First-principles data

transition-state theory on r2SCAN+rVV10 (no better than guessing on published processes) run on pair of bare W(110) and, as its reference, amorphous SiO2 with 4.1 OH/nm², initial uptake of methoxo(methyl)bis(methylcyclopentadienyl)hafnium after the inhibitor butanal (100 Pa; a layer with a one-molecule gap in each cell wherever it stays), precursor gas at 10 Pa (remark: this method missed its lab check on sticking probabilities; first steps on ideal surfaces, not a film's selectivity; one patch of a glass that a learned potential made; the reference surface relaxed to a lower form; the slab has a lower form; this approach missed its lab check on selectivity; uptake on W(110) may be too high) finished: decadic logarithm of the uptake rate ratio r(W(110))/r(SiO2) at 150 °C = -7.0, decadic logarithm of the uptake rate ratio r(W(110))/r(SiO2) at 250 °C = -6.5, decadic logarithm of the uptake rate ratio r(W(110))/r(SiO2) at 350 °C = -5.5